First-principles data

compound & space group & case & functional & result \\
\hline
Th2Hf2P2O5 & I4/mmm & - & r2SCAN & bulk elastic modulus 155 GPa \\
MgAl$_{2}$SiN$_{4}$ & P2$_{1}$ & - & r²SCAN+rVV10 & lattice contribution to the thermal conductivity at room temperature, maximized over direction (Boltzmann equation, r2SCAN functional) 104.46 W/(m·K) \\
TaAu$_{2}$ & Cmcm & (001) facet & r²SCAN+rVV10 & specific surface energy 1.50 J/m2 \\
K10Mg4Ge4S17 & P-4b2 & - & HSE06 & calculated direct gap E$_{g}$^dir 3.24 eV; mass per unit volume 2.23 g/cc; formation energy with respect to competing phases 18 meV atom⁻¹ \\